Simulation summary

Q: What does DFT-PBEsol give for a (11$\bar{2}$0)-oriented film of MgIr$_2$Zn$_6$ (~7 Å thick ({10-10} of the parent hexagonal lattice), outermost Zn replaced by Ag)?
A: The work function is 4.23 eV.

Task: estimate the MACE-MPA-0 (machine-learned potential) result for Mg$_2$YCu$_2$Ge$_2$ (#166).
Answer: C44 44.46 GPa, Poisson's ratio from the Hill-averaged bulk and shear moduli 0.224, longitudinal acoustic velocity (polycrystalline average) 5.024 km s⁻¹, isotropic aggregate V$_S$ 2.995 km s⁻¹ and Debye temperature from elastic wave velocities 373.8 K

Task: estimate the HSE06+D3 result for ordered Hf$_{0.8}$Zr$_{0.2}$S$_{1.6}$Te$_{0.4}$ (#12).
Answer: average volume per atom 25.3 Å³/atom

Q: What does DFT (r2SCAN) give for manganese on the nickel site (Mn$_{Ni}$) in Sc$_3$Ni$_2$Ga (#123) (1 in every 8 substituted)?
A: The substitution energy is 1.46 eV.

Q: What does TM give for a neutral vacant sulfur site (Va$_{S}$) (next to 1 Hf and 2 Re) in HfRe$_3$S$_4$Te$_4$ (#160) (24-site supercell, all Δμ = 0 relative to the elemental phases) (remark: doubtful: it includes the strain energy of another functional's geometry)?
A: The defect formation enthalpy ΔH$_f$ is 3.91 eV.

Q: What does DFT-PBEsol give for a neutral vacant germanium site (Va$_{Ge}$) (site 1 of 5) in ordered Sn$_{0.125}$Ge$_{0.875}$Se$_{0.875}$Te$_{0.125}$ (#25) (32-site supercell, all Δμ = 0 relative to the elemental phases)?
A: The defect formation enthalpy ΔH$_f$ is 0.54 eV.

Task: estimate the rev-vdW-DF2 result for platinum on the palladium site (Pt$_{Pd}$) in PdCu$_2$Sn$_2$ (#187) (1 in every 6 substituted).
Answer: density of states within about 0.4 eV of the Fermi energy 0.319 states/eV per atom

Q: What does PBEsol+DMFT give for a neutral gallium-on-manganese antisite (Ga$_{Mn}$) in Mn$_6$FeGaN$_2$ (#225) (40 atoms/cell)?
A: The largest lasting magnetic moment of any d shell in the paramagnetic regime is 3.064 μ_B and the largest instantaneous d-shell magnetic moment is 3.352 μ_B.

Q: What does DFT-PBEsol give for a neutral interstitial hydrogen atom (H$_{i}$) in Sc$_6$RuP$_2$ (#157) (27-site supercell, all Δμ = 0 relative to the elemental phases)?
A: The defect formation enthalpy ΔH$_f$ is -0.72 eV.

Q: What does DFT-PBEsol give for Ru substituting for Pb in α-PbO (P4/nmm) (1 in 16) (remark: doubtful: the moment doesn't fit the electron count, so bands are partly filled on this k-mesh)?
A: The cell spin magnetic moment is 2.148 μ_B and the maximum spin magnetic moment on a single atom is 1.854 μ_B.

Task: estimate the CHGNet 0.3.0 (machine-learned potential) result for the (001) face of Rh (film thickness 9.4 Å).
Answer: surface energy γ 1.78 J/m^2

Task: estimate the HSE03 result for Rh4GaAl3 (P4/mmm).
Answer: density of states within about 0.4 eV of the Fermi energy 0.253 states/eV per atom

Q: What does DFT (r2SCAN) give for ScRuNiSi$_2$ (#119)?
A: The unit cell dimension a is 3.859 angstrom, the unit cell dimension c is 9.810 angstrom, the ρ is 5.931 g/cm³, the avg. NN distance r$_{NN}$ is 2.444 angstrom and the closest atom–atom distance is 2.312 angstrom.

Q: What does TM give for Hf3S2SeTe3 (P31m)?
A: The density of states within about 0.2 eV of the Fermi energy is 0.160 states/eV per atom.

Task: estimate the HISS result for the (010) face of TlInF$_3$ (#12) (film thickness 6.5 Å).
Answer: calculated band gap 3.20 eV

Q: What does OFR2 give for BaNiPdP$_4$ (#119) (remark: doubtful)?
A: The density of states within about 0.4 eV of the Fermi energy is 0.358 states/eV per atom.

Q: What does hybrid DFT (HSE06) give for WHfTe$_4$ (#8)?
A: The calculated band gap is 0.00 eV.

Task: estimate the DFT-PBEsol result for the (110) surface of Mg2AuAg (Fm-3m) (13.8 Å film).
Answer: work function 4.09 eV

Q: What does LDA+U give for the (100) face of NaCoNi$_2$O$_6$ (#12) (film thickness 9.3 Å) (remark: doubtful: it includes the strain energy of another functional's geometry)?
A: The surface energy γ is 1.89 J/m^2.

Task: estimate the DFT (r2SCAN) result for the (100) face of LiZnPO$_4$ (#82) (film thickness 4.7 Å).
Answer: CBM depth below vacuum 3.38 eV

Task: estimate the PET-OMat-S (machine-learned potential) result for antimony on the arsenic site (Sb$_{As}$) (4-fold site) in La$_2$MnIr$_4$As$_3$ (#21) (1 in every 9 substituted) (remark: not the ground state).
Answer: substitution energy 0.40 eV

Q: What does DFT-PBEsol give for YHfNi (#129)?
A: The density of states within about 0.4 eV of the Fermi energy is 0.885 states/eV per atom.

Q: What does hybrid DFT (HSE06) give for a neutral Ti vacancy in Ti2Mo8Ge3Si3 (P1) (32-atom cell, from the pure elements) (remark: doubtful: it includes the strain energy of another functional's geometry)?
A: The defect formation enthalpy ΔH$_f$ is 2.42 eV.

Task: estimate the DFT (LDA) result for iron on the platinum site (Fe$_{Pt}$) (site 1 of 3) in Co$_4$Pt$_5$Zn (#123) (20% Fe-doped).
Answer: density of states within about 0.4 eV of the Fermi energy 1.071 states/eV per atom, spin polarization around the Fermi energy -39.69 %, cell spin magnetic moment 10.52 μ_B and maximum spin magnetic moment on a single atom 2.535 μ_B